Compound  Space group  Case  Theory  Remark  Result  expt.
novgorodovaite (CaCH$_{2}$O$_{3}$Cl)  -  neutral Cl monovacancy, simulation box of 32 atoms  DFT-PBEsol  -  net spin magnetization integrated over the cell 1 μ_B; largest atomic spin magnetic moment 0.093 μ_B  -
Al$_{3}$NAs$_{2}$(100) slab  I-4m2  d$_{slab}$ = 5.6 Å  DFT-PBE  -  workfunction 4.54 eV  -
L12 Fe3Pt  Pm-3m  (111) surface, 6.5 Å film  DFT-PBE  -  DOS within ~0.2 eV of E$_{F}$ 1.376 states/eV per atom; spin polarization near E$_{F}$ -67.42 %; largest atomic spin magnetic moment 2.876 μ_B  -
Fe$_{4}$Te$_{3}$S$_{5}$  R3  -  PET-OMat-S (machine-learned potential)  -  G$_{VRH}$ 87.70 GPa; aggregate Young's modulus Y (VRH) 214.1 GPa; maximum zone-centre phonon frequency ω$_{max}$ of the modelled cell 369.8 cm^-1; FeTe$_{2}$–FeS$_{2}$ mixing energy (Pa-3 endmembers as reference) 99.83 meV per atom; VRH Poisson's ratio 0.221; longitudinal sound speed in the polycrystalline material 6.042 km s⁻¹  -
SnNbS$_{2}$Se$_{2}$  P3m1  Bi substituting for S (next to 3 Nb), 1/8 substitution  PBE+D3(BJ)  -  a-axis lattice constant 3.594 angstrom; unit cell dimension c 11.88 angstrom; average of the 3 shortest interatomic distances from the doping site 2.972 angstrom; change in average atomic volume 2.020 %  -
ditantalum silicide(101) slab  I4/mcm  d$_{slab}$ = 7.9 Å  DFT-PBE  -  mean NN distance 2.587 angstrom; slab thickness between the outermost nuclei 6.296 angstrom; separation of the closest pair of atoms 2.501 angstrom  -
CdCs$_{2}$Cl$_{2}$F$_{2}$  I4/mmm  -  DFT-PBE  -  bulk modulus B 20 GPa  -
scandium oxide(0001) slab  R-3c  d$_{slab}$ = 4.8 Å  rigid-ion Morse (force field)  -  surface energy γ 1.83 J m⁻²  -
Al$_{4}$Li$_{5}$(11-20) slab  P-3m1  d$_{slab}$ = 6.7 Å  DFT-PBE  -  workfunction 4.00 eV  -
monoclinic zinc tungstate(010) slab  -  d$_{slab}$ = 11.6 Å  vdW-DF-cx  -  IP 7.24 eV  -
WMo3S8  Pmm2  neutral Mo interstitial, 24-atom cell  optB86b-vdW  -  calculated gap between the highest occupied and lowest unoccupied levels 0.000 eV  -
pyrite-type platinum dibismuthide(001) slab  Pa-3  d$_{slab}$ = 6.8 Å  DFT-PBE  -  surface energy γ 0.51 J m⁻²  -
Al$_{7}$ScN$_{8}$  Cm  Hg substituting for Al (site 3 of 5), Hg doping level: 7.14%  DFT-PBE  -  calculated largest spacing between adjacent energy levels near the Fermi level 2.474 eV; calculated gap between the highest occupied and lowest unoccupied levels 0.108 eV  -
Co$_{6}$NbTa  P4/mmm  neutral Nb monovacancy, 32-atom host supercell, chemical potentials taken from the elemental phases  DFT-PBE  -  E$_{f}$ 3.81 eV  -
Pb$_{2}$W(0001) slab  P6$_{2}$22  d$_{slab}$ = 5.1 Å  DFT-PBE  -  surface energy γ 0.37 J m⁻²  -
Bi$_{2}$Fe$_{2}$CuAu(001) slab  P-4m2  d$_{slab}$ = 22.7 Å  DFT-PBE  -  net magnetization 0.86 Bohr magnetons per atom  -
BiSbSe$_{3}$(100) slab  Pnma  d$_{slab}$ = 11.6 Å  WC  doubtful: it includes the strain energy of another functional's geometry  surface energy γ 0.18 J m⁻²  -
CdI2-type tin diselenide  -  2D slab, 3-layer slab  HSEsol  -  conduction band minimum below the vacuum level 5.24 eV  SnSe2 (P-3m1): electron affinity = 5.18 eV (n-type)
Ga$_{2}$SeS  R3m  2D slab, 3-layer slab  HSE06@PBE  doubtful  IP 6.30 eV  -
HfTiO4  Pmn21  (100) surface, 3.9 Å film  DFT-PBEsol  -  conduction band minimum below the vacuum level 3.34 eV  -
WGeSi  I4mm  neutral Si-on-Ge antisite, 27-atom cell  DFT-PBEsol  -  DOS within ~0.4 eV of E$_{F}$ 0.208 states/eV per atom  -
AlGa$_{2}$P$_{3}$(100) slab  Imm2  d$_{slab}$ = 7.7 Å  DFT-PBEsol  -  calculated minimum direct band gap 1.417 eV  -
graphite (C)  P63/mmc  neutral H interstitial, 36-atom cell  PBE0  -  calculated gap between the highest occupied and lowest unoccupied levels 0.000 eV; net spin magnetization integrated over the cell 1 μ_B; largest atomic spin magnetic moment 0.090 μ_B  -
Na$_{9}$Ba(11-20) slab  P-6m2  d$_{slab}$ = 3.9 Å  DFT-PBE  -  mean NN distance 3.485 angstrom; slab thickness between the outermost nuclei 3.655 angstrom; separation of the closest pair of atoms 3.388 angstrom  -
Pt3S2Se4  C2/m  (010) surface, 7.4 Å film  DFT-PBE  -  DOS within ~0.2 eV of E$_{F}$ 0.404 states/eV per atom  -
SnZrSr$_{2}$O$_{6}$  I4/m  Bi substituting for Sr, 1/6 substitution  DFT-r2SCAN  doubtful: it includes the strain energy of another functional's geometry  substitutional energy 6.65 eV  -
cubic scandium nitride(001) slab  -  d$_{slab}$ = 4.5 Å  r²SCAN+D3(BJ)  -  conduction band minimum below the vacuum level 2.58 eV  -
MoTiLi$_{2}$O$_{6}$  R3  -  PET-MAD-S 1.6+D3(BJ) (machine-learned potential)  -  bulk modulus B 109 GPa  -
GeSi$_{2}$(001) slab  C2/m  3.8 Å film with H-terminated surfaces  DFT-PBE  -  surface energy referenced to the bulk and molecular H$_{2}$ 0.173 J m⁻²  -
CoAl3  Pm-3m  Ni substituting for Co, 11.1% Ni  DFT-PBEsol  -  a-axis lattice constant 3.767 angstrom; average of the 12 shortest interatomic distances from the doping site 2.680 angstrom; change in average atomic volume 0.326 %  -
PbSn$_{2}$Mg$_{3}$S$_{3}$Se$_{3}$  Cm  -  DFT-r2SCAN  -  hole eff. mass (directional harmonic avg.) 0.306 m_0  -
ZnCdMg$_{2}$O$_{4}$(11-20) slab  P3m1  d$_{slab}$ = 8.3 Å  DFT-PBEsol  -  surface energy γ 1.06 J m⁻²  -